crystal; symmetry; case; functional; remark; apparent carrier density from the size of the mean Hall coefficient at 295 K [×10²² cm⁻³]; Hall mobility at 295 K per nm of mean free path [cm²/(V s)]
Chevrel phase CaMo₆S₈; -; r2SCAN lattice parameters and atomic positions; HSE06 + Boltzmann transport with a constant mean free path; the same calculation in r2SCAN missed its lab check; 0.586; 2.50
Hf₂PdH₂; I4/mmm; r2SCAN lattice parameters and atomic positions; r2SCAN + spin-orbit coupling + Boltzmann transport with a constant mean free path; the same calculation in r2SCAN missed its lab check; 5.76; 1.23